Simulation summary

NiAgCu2 (P21/m) | GGA-PBEsol (remark: without LO-TO splitting) | top optical phonon 287 cm-1
ordered Mg$_{0.5}$Cd$_{0.25}$Hg$_{0.25}$Te (Cm) | GGA-PBE (remark: without LO-TO splitting) | top optical phonon 248 cm-1
NiFe$_{2}$Mn (Pmmm) | PET-OMat-S (machine-learned potential) (remark: without LO-TO splitting) | top optical phonon 268 cm-1
Al$_{2}$NiPt (P2$_{1}$) | PET-OMat-S (machine-learned potential) (remark: without LO-TO splitting) | top optical phonon 375 cm-1
Al$_{3}$Cu$_{4}$ (R$\bar{3}$m) | EAM (force field) (remark: without LO-TO splitting) | top optical phonon 290 cm-1
AlGaInAs$_{3}$ (P3m1) | PET-OMat-S (machine-learned potential) (remark: without LO-TO splitting) | top optical phonon 345 cm-1
FeMnVTi (P4mm) | PET-OMat-S (machine-learned potential) (remark: without LO-TO splitting) | top optical phonon 371 cm-1
ordered In$_{0.4}$Al$_{0.6}$P$_{0.6}$As$_{0.4}$ (R3m) | GGA-PBEsol (remark: without LO-TO splitting) | top optical phonon 448 cm-1